Q: What does r2SCAN give for cubic Cu3B7O13Br (at a temperature of 300 K)?
A: The size of cubic forces relative to harmonic forces in per cent for classical thermal motion is 10, the 4ph percentage of the scattering rate of heat-carrying modes is 9 and the Wigner coherence term as a percentage of total κL is 42.

Q: What does r2SCAN give for Sr2PbO4 (space group Pbam) (at 300 K)?
A: The size of cubic forces relative to harmonic forces in per cent for classical thermal motion is 18, the 4ph percentage of the scattering rate of heat-carrying modes is 5 and the Wigner coherence term as a percentage of total κL is 4.